- ligand-exchange pathway from Ga(CH3)3 + TiCl4 to Ga(CH3)2Cl + Ti(CH3)Cl3 in the gas phase: PW6B95-D3(BJ)//ωB97X-D3(BJ) (remark: not checked against measurements; a lower saddle may exist) transition-state enthalpy at 298 K (relative to the separated reactants, singlet path, step 1 of 2) -7.5 kJ/mol
- wurtzite Al0.67Sc0.33N containing 4.17 at.% boron relative to total cations, unstressed, one Al30Sc16B2N48 SQS, uniform polarity inversion across the flat-layer hexagonal state: PBEsol spontaneous polarization (half the charge switched along c) 106.0 μC/cm²
- bare monoclinic ZrO2(-111), ordered monolayer of the thiol C12H10S (R-SH → RS* + H*, R = biphenyl-4-yl, H* on a surface anion), 2.25 molecules per nm², 1 per cell: rev-vdW-DF2 mean number of bonds to the surface 2 per molecule, mean bond length from the molecule's S to the surface's Zr 2.78 Å
- CH3CHCH2* → CH3CHCH* + H* on Al/Ni-terminated NiAl(110): r2SCAN+rVV10//rev-vdW-DF2 (remark: the same calculation in rev-vdW-DF2 missed its lab check) activation barrier from the adsorbed reactant 0.68 eV, energy of the transition state relative to the gas-phase reactant 0.12 eV
- CHC_ad → C2_ad + H_ad on PtSi (011) (Si-terminated, axes b < a < c): r2SCAN+rVV10//rev-vdW-DF2 (remark: the same calculation in rev-vdW-DF2 missed its lab check) activation barrier from the adsorbed reactant 1.98 eV
- a-InGaZnO4, In atom (bonded to 5 O; 3.31 Å from the defect) at an O vacancy holding one H (charge -1; as H on metal; the missing O was bonded to 1 Ga and 2 Zn; nearest metals Zn at 1.9 Å, Ga at 2.0 Å, Zn at 2.1 Å, Ga at 2.6 Å and Zn at 2.9 Å): r2SCAN (remark: not checked against measurements; a learned potential made the glass; metals trap two of the electrons, and in HSE06 such forms are almost never as stable as charge +1; includes a lasting rearrangement of the glass; without the cell's charged background, about 0.2 eV higher per unit of positive charge; with the core hole its sign may differ) initial-state In 1s binding-energy shift (relative to its element's mean in the defect-free film) 0.04 eV, initial-state In 1s binding-energy shift (relative to the same atom without the defect) 0.11 eV
- NiSi(010) (clean surface, Pnma indexing, b = shortest axis), C atom (in C3NiO3; bonded to O and Ni, and to Ni of the surface) of reacted Ni(CO)4 (split into C3NiO3 (on Ni and Si) and CO (on Ni)), surface coverage 0.89 nm⁻²: RPBE ΔSCF on r2SCAN+rVV10 geometries (remark: its lab check passed, but had no case like this; the thin slab distorts; the surface is metastable, as it has a lower form; other products may be lower) core-level C 1s binding energy (from the Fermi level, calibrated to one measured line) 285.93 eV
- a-SiO2 (normal density, bond-switching model), one Kr atom, at the migration bottleneck of one glass model, inside a ring with 8 Si and 8 O members, centred 2.04 Å from the nearest atom before gas insertion, tightest contact 2.70 Å from guest Kr to host O: PBE0-D3(BJ) on r2SCAN+rVV10 geometries (remark: the same calculation in r2SCAN+rVV10 missed its lab check on average over such films; the glass is a bond-switching model) barrier to permeation (highest point of the easiest path through the glass, relative to the free gas) 1.73 eV, barrier to diffusion (highest point of the easiest path through the glass, relative to the lowest site) 2.00 eV
- amorphous multicomponent oxide with In, Ga and Zn cations in a mole ratio of 1:3:6, Zn atom (neighbours O at 1.88, 1.91, 2.04 and 2.12 Å; nearest metal Zn at 2.80 Å; 2.62 Å from the defect) at an O vacancy (charge +1; the missing O was bonded to 1 Ga and 2 Zn; nearest metals Ga at 1.6 Å, Zn at 1.7 Å, Zn at 2.6 Å, Ga at 3.0 Å and Zn at 3.7 Å): r2SCAN (remark: a learned potential made the glass; this form is never the stable one in HSE06) net s spin on the atom (in its PAW sphere) -0.001 electrons, net p spin on the atom (in its PAW sphere) -0.001 electrons, net d spin on the atom (in its PAW sphere) 0.001 electrons
- gaseous Mo(C6H6)(CO)⁻, doublet, anion of: (benzene)(carbonyl)molybdenum: B2GP-PLYP-D3(BJ)//ωB97X-D3(BJ) electronic energy of the quartet relative to the doublet 0.51 eV
- rutile TiO2 with 2 Bi_Ti and 1 V_O per 12-f.u. cell, most stable configuration found, fully relaxed, Pm symmetry, ideal rutile axes, a ≤ b: PBEsol on r2SCAN+rVV10 geometries (remark: not checked against measurements; the rutile cell is partly reconstructed; the rutile cell can't hold a distortion that may lower it; its symmetry isn't settled) mean Born effective charge of O along a -2.85 e, mean Born effective charge of O along b -2.85 e, mean Born effective charge of O along c -3.15 e
- neutral loss of SH on electron ionization of gaseous SiH2(SH) (products: SiH2⁺ + SH + 2 e⁻): r2SCAN-D4//ωB97X-D3(BJ) (remark: not checked against measurements) thermochemical threshold energy at 0 K 12.04 eV
- m-hafnium oxide, Tc-on-Hf substitution, spin magnetic moments of 0 and 1 μB in charge states +3 and +2, respectively: r2SCAN (remark: such values missed their lab check) relaxation energy (charge +3, from the geometry of charge +2) 0.64 eV, Huang Rhys factor (charge +3, from the geometry of charge +2) 15, effective phonon energy (charge +3, along the +3/+2 configuration coordinate) 31 meV, relaxation energy (charge +2, from the geometry of charge +3) 0.76 eV, Huang Rhys factor (charge +2, from the geometry of charge +3) 18, effective phonon energy (charge +2, along the +3/+2 configuration coordinate) 33 meV
- aqueous-phase HF2⁻ attack cleaving the Zr–N linkage of the Zr(OH)3-NH2 cluster representing an oxidized zirconium nitride surface, 1 M etchant, 3 more waters treated explicitly, bond from the metal to the incoming group forms first: ωB97M-V/SMD//B3LYP-D4 (remark: this method missed its lab check; the metal has fewer neighbors than in many solids, so may react far more easily than its film; the metal may hold too few waters; ωB97M-V's barriers on metals are below measured ones) Gibbs energy barrier at 25 °C (largest rise from the reactants or any minimum reached first) 44.4 kJ/mol, log10 of the Eyring rate per bond in s⁻¹ (25 °C, 1 mol/L of etchant) 5.0
- splitting of SiH2(OH)-Si(GeH3)3 (a cluster standing in for SiGe) at its Si-Si bond by HF in water, microsolvated by 3 extra waters, 1 mol/L etchant, associative route, not the most favorable path found: r2SCAN-D4/SMD//B3LYP-D4 (remark: this method missed its lab check) Gibbs energy barrier at 25 °C (largest rise from the reactants or any minimum reached first) 69.8 kJ/mol
- the aqueous reaction H2O + SiH(OH)(SiH3)2 → Si(OH)2(SiH3)2 + H2, undissociated molecules at 1 mol/L in pure water, no explicit solvent: LC-ωPBE-D3(BJ)/SMD//B3LYP-D4 (remark: checked against only a few measurements) Gibbs energy of reaction at 25 °C -69.2 kJ/mol
- gaseous CFBr2, name: dibromofluoromethyl radical: PBE0-D3(BJ)//ωB97X-D3(BJ) adiabatic ionization energy 8.03 eV
- LaAg3Al2 (P6/mmm), r2SCAN structure: r2SCAN product ρλ of resistivity and mean free path (constant mean free path, along a) 16.6 ×10⁻¹⁶ Ω m², product ρλ of resistivity and mean free path (constant mean free path, along c) 11.4 ×10⁻¹⁶ Ω m², product ρλ of resistivity and mean free path (constant mean free path, from the conductivity's mean over directions) 14.4 ×10⁻¹⁶ Ω m²
- H2O adsorbed on a bare InP(110) slab, molecularly adsorbed at 0.68 per nm²: r2SCAN+rVV10 net Bader charge on the adsorbate -0.01 e, vacuum level shift on adsorption -0.06 eV
- TaN (P-6m2), WC-type, uniaxial tension along [0001], other stress components relaxed: r2SCAN (remark: past the first instability in r2SCAN) strain energy (at 17.5% tensile strain) 631.0 meV/atom, strain energy (at 20% tensile strain) 793.8 meV/atom, strain energy (at 22.5% tensile strain) 967.4 meV/atom, strain energy (at 25% tensile strain) 1149.7 meV/atom, strain energy (at 27.5% tensile strain) 1338.7 meV/atom, strain energy (at 30% tensile strain) 1532.5 meV/atom
- the gas-phase dissociative electron attachment e⁻ + MoO2(NMe2) → MoO2⁻ + NMe2: CCSD(T)//ωB97X-D3(BJ) (remark: not checked against measurements; some of this molecule's thresholds have a large triples correction) thermochemical threshold energy at 0 K 1.96 eV
- gas-phase dissociative electron attachment e⁻ + CMe4 → tBu + CH3⁻, parent molecule: neopentane: ωB97M-V//ωB97X-D3(BJ) (remark: not checked against measurements) thermochemical threshold energy at 0 K 3.61 eV
- O-atom transfer Ni(CO)3(g) + N2O(g) → NiO(CO)3(g) + N2(g): ωB97M-V//ωB97X-D3(BJ) Eckart tunneling factor at the highest transition state (100 °C, triplet path) 1, Eckart tunneling factor at the highest transition state (200 °C, triplet path) 1, Eckart tunneling factor at the highest transition state (300 °C, triplet path) 1, Eckart tunneling factor at the highest transition state (400 °C, triplet path) 1
- reaction NiO(EtCp)* → NiO* + (EtCp)* on Ni(111): harmonic transition-state theory on optB88-vdW//rev-vdW-DF2 (remark: the same calculation in rev-vdW-DF2 missed its lab check on barriers; the saddle has no imaginary mode on a rigid slab; close to its periodic image, so may depend on the cell's size; DFT didn't follow the whole path) log10 of the forward rate constant in s⁻¹ (200 °C) 6.4, log10 of the forward rate constant in s⁻¹ (300 °C) 7.4, log10 of the forward rate constant in s⁻¹ (400 °C) 8.1, log10 of the backward rate constant in s⁻¹ (300 °C, per site at unit coverages) 10.0
- the aqueous cleavage of the Si-O bond of Si(NH2)2(OH)-OSiH3 (a cluster model of silicon oxynitride) by HF with H3O⁺, 3 further explicit waters, etchant at 1 mol/L, its parts already together, associative path: ωB97M-V/SMD//B3LYP-D4 (remark: this method missed its lab check; probably overstates the barrier, as another protonated group would leave first) Gibbs energy barrier at 25 °C (largest rise from the reactants or any minimum reached first) 34.6 kJ/mol, log10 of the Eyring rate per bond in s⁻¹ (25 °C, 1 mol/L of preassociated etchant) 6.7
- aqueous cleavage of the Si-As bond of Si(OH)3-AsH2 (a cluster model of arsenic-doped silicon) by OH⁻, 3 additional explicit water molecules, 1 M etchant, associative mechanism: ωB97M-V/SMD//B3LYP-D4 (remark: this method missed its lab check) Gibbs energy barrier at 25 °C (largest rise from the reactants or any minimum reached first) 54.9 kJ/mol, log10 of the Eyring rate per bond in s⁻¹ (25 °C, 1 mol/L of etchant) 3.2, log10 of the second-order Eyring rate constant per bond in L mol⁻¹ s⁻¹ (25 °C, dilute limit) 5.4
- OH-terminated β-Ga2O3(010) with 5.8 terminal and 5.8 bridging hydroxyls per nm², C atom (in C6H18HfN3; bonded to 3 H and N; one of 6 alike) of the adsorbed product of the step O-H* + Hf(NMe2)4 → O-Hf(NMe2)3* + HNMe2, surface coverage 0.73 nm⁻²: r2SCAN+rVV10 (remark: the product may have lower forms) shortest bond length C-H 1.09 Å, longest bond length C-H 1.10 Å, bond length C-N 1.44 Å, height above the adsorbate-free surface's top heavy atom 3.1 Å
- NiAs-type PtBi: RPBE lattice constant a 4.4612 Å, lattice constant c 5.6152 Å; vs experiment: a = 4.315, c = 5.49 Å (NiAs type)
- amorphous gallium-zinc oxide (1:5 Ga:Zn), O atom (bonded to 4 Zn; 3.60 Å from the defect) at interstitial H (charge -1; as H on metal; nearest metals Zn at 1.6 Å, Zn at 1.7 Å, Zn at 3.2 Å, Zn at 3.2 Å and Zn at 3.2 Å): r2SCAN (remark: such values missed their lab check; a learned potential made the glass; usually not the lowest form at this charge) quadrupole coupling C_Q of ¹⁷O 1.73 MHz, field-gradient asymmetry η 0.26
- amorphous Si2N2O surface model with NH2, OH and NH groups at respective areal densities of 1.7, 3.4 and 3.4 nm⁻², reaction Ru(tmm)(CO)3 → Ru(tmm)(CO)2* + CO (Ru(tmm)(CO)3 = tricarbonyl(trimethylenemethane)ruthenium) at a full inhibitor layer of (dimethylamino)trimethylsilane (bound by SiMe3(NMe2) + H* → SiC3H9* + C2H7N; 2.5 per nm²), cell footprint 1.18 nm², gas pressure set to 10 Pa: transition-state theory on ωB97M-V//r2SCAN+rVV10 (remark: not checked against measurements; a spectator ligand has slipped on or left its metal; from a constrained structure, not a true saddle; its edge-sharing tetrahedra may be unusually reactive; one patch of a glass that a learned potential made; the slab has a lower form; with estimated vibrations) Arrhenius activation energy of the reaction from the adsorbed state (250 °C) 2.59 eV, log10 of the rate constant of the reaction from the adsorbed state in s⁻¹ (250 °C) -11.2, log10 of the reverse rate constant in s⁻¹ (250 °C) 10.0, log10 of the reaction probability per collision (250 °C) -24.5
- bare Cu(100) surface, ordered monolayer of the thiol C12H10S (R-SH → RS* + ½ H2, R = biphenyl-4-yl), coverage 5.26 molecules nm⁻², 2 per surface cell: rev-vdW-DF2 (remark: this kind of calculation missed its lab check; without the metal adatoms that real thiolates bind; such changes were mostly too negative) change in work function on coating -1.63 eV
- isolated neutral As–Zr diatomic system, lowest electronic state found, head-on collision, vs. center-of-mass energy: scalar-relativistic LDA (remark: not checked against measurements) distance of closest approach (at 1 eV) 1.763 Å, distance of closest approach (at 3 eV) 1.708 Å, distance of closest approach (at 10 eV) 1.577 Å, distance of closest approach (at 30 eV) 1.374 Å, distance of closest approach (at 100 eV) 1.102 Å, distance of closest approach (at 300 eV) 0.850 Å